Compound  Case  Theory  Remark  Result
the reaction CH2CHCHCH2O* → CH2CHCHCH2* + O* on Ir(211)  -  RPBE//rev-vdW-DF2  -  activation barrier relative to the adsorbed reactant 1.10 eV
O-O dimer formed by self-trapped holes (peroxide, defect charge +2) in a-InGaZnO4 at a reduced mass density of 5.53 g/cm³  on atoms within a few Å of an O site at the top of the valence band, originally bonded to Ga at 1.84 Å, Zn at 1.87 Å, Zn at 1.91 Å, Fermi level at the conduction band minimum, against the perfect film  HISS  a learned potential made the glass; not checked against measurements, and a related check on crystals missed; one site in one model  E^f (q = +2) 4.46 eV
H2_i molecule in a-In-Ga-Zn-O at an In:Ga:Zn atomic ratio of 2:3:1  -  HSE06 (relaxed in HSE06)  a learned potential made the glass; not checked against measurements  std. dev. among sites neighboring voids of the lowest single-hop activation barrier from H2 to one metal-coordinated H plus a hydroxyl (charge 0) 0.25 eV; σ of the lowest single-hop migration energy E_m of H2 over void-adjacent sites (q = 0) 0.45 eV
hydroxylated m-HfO2(-111) with terminal and bridging OH coverages of 2.3 and 2.3 nm⁻²  surface Hf atom (bonded to 6 O, and to O of the adsorbate; 1.8 Å below the adsorbate-free surface's top heavy atom) beside intact adsorbed acetic acid, coverage 0.76 per nm²  HSE06 ΔSCF on r²SCAN+rVV10 geometries  its lab check passed, but had no case like this; its calibration, in a metal, may not carry over; at best metastable, as a reacted form is lower; less sure for a transition metal in a compound  Hf 4f7/2 binding energy (referenced to the vacuum level of the adsorbate-free surface, calibrated to one measured line) 21.52 eV
gaseous MoOF2  -  PBE0-D3(BJ)  -  energy of the broken-symmetry singlet relative to the triplet 28.0 kJ/mol
gas-phase reaction [Zn(vinyl)Cl]2 → 2 Zn(vinyl)Cl  -  ωB97M(2)//PBE0-D3(BJ)  not checked against measurements  heat of dissociation at 298 K 72.9 kJ/mol
reconstructed hydroxylated (0001) surface of hexagonal La2O3 with 5.0 of its OH groups per nm² replaced by bromine  removal of one surface atom as LaBr3(g), 1.20 nm² cell  HSE06//r²SCAN+rVV10  not checked against measurements; a rebuilt layer, which a real surface needn't reach; an upper bound  ΔE_removal at the most favorable site found, with any ligands drawn from the surface 4.59 eV
bare Mo(110) surface  reaction [C4H10O3P]* + Mo(CO)6 → [C4H10O3P]Mo(CO)5* + CO at a full inhibitor layer of butylphosphonic acid (bound by BuPO3H2 → PC4H10O3* + ½ H2; 5.9 per nm²), 1.54 nm² cell, gas at 10 Pa  transition-state theory on optB88-vdW//r²SCAN+rVV10  not checked against measurements; from a constrained structure, not a true saddle; its electronic state is in doubt; with estimated vibrations  Arrhenius activation energy referenced to the adsorbed state at 250 °C 5.95 eV; log k (base 10, k in s⁻¹) for the surface reaction from the adsorbed state at 250 °C -48.4